Simulation summary

Q: What does PBEsol+DMFT give for Sr₂FeNbO₆ (strontium iron niobium oxide) (Fm3̄m) (remark: not the ground state)?
A: The maximum long-time d-shell magnetic moment in the paramagnetic phase is 4.664 Bohr magnetons and the largest instantaneous d-shell magnetic moment is 4.696 Bohr magnetons.

Q: What does PBEsol+DMFT give for intermetallic MgZr₃Ti₂ (P4/mmm)?
A: The maximum long-time d-shell magnetic moment in the paramagnetic phase is 0.165 Bohr magnetons, the largest instantaneous d-shell magnetic moment is 1.643 Bohr magnetons and the quasiparticle mass enhancement is 1.087.

Q: What does PBEsol+DMFT give for Nb₂AuC (niobium gold carbide) (P6₃/mmc)?
A: The maximum long-time d-shell magnetic moment in the paramagnetic phase is 0.046 Bohr magnetons, the largest instantaneous d-shell magnetic moment is 1.694 Bohr magnetons and the quasiparticle mass enhancement is 1.074.

Q: What does PBEsol+DMFT give for intermetallic Ni₃Al₂Bi (P6̄m2)?
A: The maximum long-time d-shell magnetic moment in the paramagnetic phase is 0.053 Bohr magnetons, the largest instantaneous d-shell magnetic moment is 0.956 Bohr magnetons and the quasiparticle mass enhancement is 1.218.

Task: estimate the PBEsol+DMFT result for ordered Ta₀.₅Nb₀.₅Co₅ (C2/m).
Answer: maximum long-time d-shell magnetic moment in the paramagnetic phase 0.565 Bohr magnetons, largest instantaneous d-shell magnetic moment 1.734 Bohr magnetons and quasiparticle mass enhancement 1.839

Task: estimate the PBEsol+DMFT result for CrSbF6 (R-3) (+3% shear strain between [1-100] and [0001]).
Answer: maximum long-time d-shell magnetic moment in the paramagnetic phase 2.943 Bohr magnetons and largest instantaneous d-shell magnetic moment 3.033 Bohr magnetons

Q: What does PBEsol+DMFT give for intermetallic CoPt₂Ni (P4/mmm)?
A: The maximum long-time d-shell magnetic moment in the paramagnetic phase is 1.448 Bohr magnetons, the largest instantaneous d-shell magnetic moment is 1.857 Bohr magnetons and the quasiparticle mass enhancement is 2.629.

Task: estimate the PBEsol+DMFT result for A15 V₃Pt.
Answer: maximum long-time d-shell magnetic moment in the paramagnetic phase 0.318 Bohr magnetons, largest instantaneous d-shell magnetic moment 1.908 Bohr magnetons and quasiparticle mass enhancement 1.339

Q: What does PBEsol+DMFT give for intermetallic Ni₂CuAl₃ (Cmmm)?
A: The maximum long-time d-shell magnetic moment in the paramagnetic phase is 0.023 Bohr magnetons, the largest instantaneous d-shell magnetic moment is 0.922 Bohr magnetons and the quasiparticle mass enhancement is 1.101.

Task: estimate the PBEsol+DMFT result for intermetallic NbVAl₆ (P4/mmm).
Answer: maximum long-time d-shell magnetic moment in the paramagnetic phase 0.162 Bohr magnetons, largest instantaneous d-shell magnetic moment 1.839 Bohr magnetons and quasiparticle mass enhancement 1.183

Q: What does PBEsol+DMFT give for Hf2PdN (R-3m)?
A: The maximum long-time d-shell magnetic moment in the paramagnetic phase is 0.022 Bohr magnetons, the largest instantaneous d-shell magnetic moment is 0.798 Bohr magnetons and the quasiparticle mass enhancement is 1.008.

Task: estimate the PBEsol+DMFT result for MoOBr₂I₂ (C2/m) (+1.5% isotropic strain within the (001) plane).
Answer: maximum long-time d-shell magnetic moment in the paramagnetic phase 0.156 Bohr magnetons, largest instantaneous d-shell magnetic moment 1.726 Bohr magnetons and quasiparticle mass enhancement 1.089

Task: estimate the PBEsol+DMFT result for Fe₆GaGe (iron gallium germanide) (P4/mmm).
Answer: maximum long-time d-shell magnetic moment in the paramagnetic phase 1.812 Bohr magnetons and largest instantaneous d-shell magnetic moment 2.341 Bohr magnetons

Task: estimate the PBEsol+DMFT result for HfVN2 (P-6).
Answer: maximum long-time d-shell magnetic moment in the paramagnetic phase 0.557 Bohr magnetons, largest instantaneous d-shell magnetic moment 1.761 Bohr magnetons and quasiparticle mass enhancement 1.385

Task: estimate the PBEsol+DMFT result for ordered NbW₀.₅Mo₀.₅ (Cmm2).
Answer: maximum long-time d-shell magnetic moment in the paramagnetic phase 0.077 Bohr magnetons, largest instantaneous d-shell magnetic moment 1.745 Bohr magnetons and quasiparticle mass enhancement 1.077

Q: What does PBEsol+DMFT give for VWCN (Amm2)?
A: The maximum long-time d-shell magnetic moment in the paramagnetic phase is 0.086 Bohr magnetons, the largest instantaneous d-shell magnetic moment is 1.724 Bohr magnetons and the quasiparticle mass enhancement is 1.149.